Simulation summary

r²SCAN run on Cu4Sn2S5 (R-3m) finished: average Bader volume of Cu = 13.2 Å³, average Bader volume of Sn = 20.3 Å³, average Bader volume of S = 22.8 Å³
r²SCAN+rVV10 run on Cs2AgCl3 (Pnma) finished: average Bader volume of Cs = 37.3 Å³, average Bader volume of Ag = 22.9 Å³, average Bader volume of Cl = 33.6 Å³